| Compound | Space group | System | Functional | Result |
|---|---|---|---|---|
| HgNiO₂ | R3̄m | - | HSE06 hybrid DFT | maximum absolute site-projected moment within Ni spheres 1.71 Bohr magnetons |
| Sc2CrMn3 | C2 | - | r2SCAN meta-GGA | elastic constant C44 44.1 GPa; elastic constant C55 46.5 GPa; elastic constant C66 51.6 GPa; elastic constant C15 -0.1 GPa; elastic constant C25 -1.9 GPa; elastic constant C35 9.1 GPa |
| V₂Ru₅Ge | Pbam | - | r2SCAN meta-GGA | V 3d partial density of states at the Fermi level per eV per V atom 0.46; Ru 4d partial density of states at the Fermi level per eV per Ru atom 0.57; Ge 4s partial density of states at the Fermi level per eV per Ge atom 0.026; Ge 4p partial density of states at the Fermi level per eV per Ge atom 0.068 |
| Cs₂SbBr₆Cl | Fm3̄m | - | r2SCAN+rVV10 | m_e* 0.24 m₀ |
| RbUBS₄ | P2₁/m | - | r2SCAN meta-GGA | average Bader volume of Rb 28.3 Å³; average Bader volume of U 19.3 Å³; average Bader volume of B 3.8 Å³; average Bader volume of S 28.2 Å³ |
| Mg₂Ag₃Zn | Cmmm | - | r2SCAN meta-GGA | closest Ag–Zn contact distance 2.72 Å; closest Mg–Ag contact distance 2.79 Å |
| Rb₄ScNp₃Te₈ | R3̄m | recoil-free γ-ray resonance absorption by neptunium-237 | r2SCAN+rVV10 | isomer shift at Np nuclei (NpAl₂ standard) 25 mm/s |
| CrRhPt₂ | P4/mmm | - | r2SCAN meta-GGA | density of states at the Fermi energy 1.14 per eV per atom |
| TiZnGaAl | Pmmm | - | r2SCAN meta-GGA | reflectivity at 450 nm 50 %; reflectivity at 550 nm 53 %; reflectivity at 633 nm 49 %; reflectivity at 650 nm 49 % |
| SrPt₄Si₄ | I4/m | - | r2SCAN meta-GGA | average Bader volume of Sr 19.7 Å³; average Bader volume of Pt 25.2 Å³; average Bader volume of Si 10.5 Å³ |
| BiCuMo₂O₈ | P1 | - | r2SCAN meta-GGA | average Bader volume of Bi 17.4 Å³; average Bader volume of Cu 13.3 Å³; average Bader volume of Mo 9.1 Å³; average Bader volume of O 13.6 Å³ |
| SrB₂Se₄ | R3̄ | - | r2SCAN+rVV10 | mean atomic volume 25.3 A^3/atom |
| Na₂SrBr₂Cl₂ | C2/m | - | r2SCAN+rVV10 | mean Bader effective charge Q_B of Na 0.88 e; mean Bader effective charge Q_B of Sr 1.61 e; mean Bader effective charge Q_B of Br -0.83 e; mean Bader effective charge Q_B of Cl -0.85 e |
| Ni14GeAs | P4/mmm | - | r2SCAN meta-GGA | E_f -0.06 eV atom⁻¹ |
| BaSrAgGe3 | Fmmm | - | r2SCAN meta-GGA | perceptual lightness L* 72; redness (a*) -2; CIELAB b* (+ yellow, − blue) 4; C* 4 |
| HgGaAlS4 | I-4 | - | r2SCAN with spin–orbit coupling | SOC-induced split-off energy of the valence band 0.051 eV; spin-orbit-induced spin splitting in the valence band 0.00 meV; coefficient α of the SOC-induced valence-band spin splitting 0.10 eV Å; conduction-band spin splitting Δ_c 0.00 meV |